DFT results

ωB97X-D3(BJ) gives gaseous Pt(MeCp)Me2(NH2)⁻ (doublet, rearranged, anion of: amidodimethyl(methylcyclopentadienyl)platinum) a Hirshfeld charge on the Pt atom of 0.36 e and a Hirshfeld spin population on the Pt atom of 0.54. ωB97X-D3(BJ) predicts that gaseous PtMe3(NH2)⁺ (doublet, cation of: amidotrimethylplatinum) has a Hirshfeld charge on the Pt atom of 0.62 e, a least positive Hirshfeld charge on one methyl ligand of -0.04 e, a most positive Hirshfeld charge on one methyl ligand of 0.10 e, a Hirshfeld charge on the amido ligand of 0.22 e, a Hirshfeld spin population on the Pt atom of 0.16 and a Hirshfeld spin population on each methyl ligand of 0.